Within rev-vdW-DF2, tetragonal GaNbSc (P4/nmm) (remark: doubtful: the cell isn't fully relaxed) is found to have a cell volume per atom of 19.1 Å^3/atom.